1. Pd₄CuSb [C2/m]: r2SCAN meta-GGA Pd-4d N(E_F) per eV per Pd atom 0.29, Cu-3d N(E_F) per eV per Cu atom 0.14, Sb-5s N(E_F) per eV per Sb atom 0.096, Sb-5p N(E_F) per eV per Sb atom 0.43
2. Hf2CrFe3 [R-3m]: r2SCAN meta-GGA abs(C_Q) for Cr 2.64 MHz, position of the highest-frequency peak in the chromium NQR spectrum 1.32 MHz, EFG V_zz (Fe) -2.86 ×10²¹ V/m², EFG asymmetry parameter η at the Fe site 0.14
3. RbHgAlF₆ [P312]: r2SCAN shifted to the HSE06 gap ordinary index n_o at 589 nm (E ⊥ c) 1.46, refractive index at 589 nm for light polarized along c 1.42
4. TlTaSe₃ [Pnma]: r2SCAN shifted to the HSE06 gap + spin-orbit coupling n(0) 3.80, high-frequency dielectric constant ε_∞ 14.4, index of refraction n for 589 nm light 3.65, long-wavelength refractive-index anisotropy 1.029, birefringence Δn at 589 nm 1.072, direct absorption onset at α = 1 μm⁻¹ 0.72 eV
5. ordered LaZn₂Sn₀.₅Ge₁.₅ [P4̄m2]: r2SCAN meta-GGA first-neighbor distance r(Zn–Ge) 2.42 angstrom, first-neighbor distance r(Zn–Sn) 2.65 angstrom, first-neighbor distance r(La–Zn) 3.36 angstrom
6. RbNdSe₂ [R3̄m]: r2SCAN+rVV10 shifted to the HSE06 gap (remark: 4f levels left out) direct absorption onset at α = 1 μm⁻¹ 3.26 eV, theoretical onset–gap separation (E_onset − E_gap) 0.61 eV, direct absorption onset at α = 10 μm⁻¹ 3.37 eV, direct optical absorption coefficient α at λ = 589 nm 0.00 per μm, limiting efficiency of a 0.5-micrometre-thick solar cell based on the direct absorption spectrum 1.9 %
7. LaZn₂ [Fd3̄m]: r2SCAN meta-GGA real part ε_1 of the complex permittivity for 633 nm light -13, imaginary dielectric function ε_2(633 nm) 29
8. Ba8RhIn2 [C2/m]: r2SCAN meta-GGA C11 14.1 GPa, C12 9.3 GPa, C13 6.8 GPa, C22 22.3 GPa, C23 8.1 GPa, C33 12.5 GPa